Simulation summary

Be$_{6}$S$_{5}$O (P31m), +1.6% equibiaxial strain in (0001), other strain components zero
functional: r2SCAN+D3(BJ)
ΔE vs. the undeformed cell: 5.690 meV atom⁻¹
half-trace of the in-plane stress tensor (compression negative): 4.313 GPa

Pb2Sn2SeTe3 (R3m), -1% biaxial strain in the (0001) plane
functional: PBEsol
ΔE vs. the undeformed cell: 1.346 meV atom⁻¹
half-trace of the in-plane stress tensor (compression negative): -0.695 GPa

AlGaMgSeSTe$_{2}$ (P1), +1.5% equibiaxial strain in (010), other strain components zero
functional: MACE-MPA-0 (machine-learned potential)
ΔE vs. the undeformed cell: 3.372 meV atom⁻¹
half-trace of the in-plane stress tensor (compression negative): 1.203 GPa

GaAlB2N4 (Pm), +1.5% biaxial strain in the (010) plane
functional: r2SCAN
ΔE vs. the undeformed cell: 7.585 meV atom⁻¹
half-trace of the in-plane stress tensor (compression negative): 10.01 GPa

CdHgZn2S4 (Cm), -1.5% uniaxial strain along [010]
functional: PBEsol
ΔE vs. the undeformed cell: 1.016 meV atom⁻¹
axial stress under uniaxial loading (tensile positive): -0.990 GPa

Rb2ZrClI3Br2 (Cm), +3% uniaxial strain along [001]
functional: vdW-DF3-opt2
ΔE vs. the undeformed cell: 1.920 meV atom⁻¹
axial stress under uniaxial loading (tensile positive): 0.531 GPa

PbKCsF$_{6}$ (P3m1), (0001) biaxial strain, ε = -3%
functional: SevenNet-0 (machine-learned potential)
ΔE vs. the undeformed cell: 3.801 meV atom⁻¹
half-trace of the in-plane stress tensor (compression negative): -0.920 GPa

hexagonal cadmium selenide, (10$\bar{1}$0) biaxial strain, ε = +2%
functional: Stillinger-Weber (force field)
ΔE vs. the undeformed cell: 7.268 meV atom⁻¹
half-trace of the in-plane stress tensor (compression negative): 2.043 GPa

Ba2SrMn2O8 (R-3m), -0.75% biaxial strain in the (0001) plane
functional: MACE-MPA-0 (machine-learned potential)
ΔE vs. the undeformed cell: 0.589 meV atom⁻¹
half-trace of the in-plane stress tensor (compression negative): -0.831 GPa

Al$_{2}$GaScN$_{4}$ (Cmmm), uniaxially strained by -1.2% along [100]
functional: PBEsol
ΔE vs. the undeformed cell: 1.726 meV atom⁻¹
axial stress under uniaxial loading (tensile positive): -4.901 GPa

ZrPtSn (F-43m), +3% uniaxial strain along [001]
functional: PBEsol
ΔE vs. the undeformed cell: 8.570 meV atom⁻¹
axial stress under uniaxial loading (tensile positive): 4.424 GPa

RaMgPH (P3m1), +1% biaxial strain in the (0001) plane
functional: PET-MAD-S 1.6+D3(BJ) (machine-learned potential)
ΔE vs. the undeformed cell: 1.093 meV atom⁻¹
half-trace of the in-plane stress tensor (compression negative): 0.737 GPa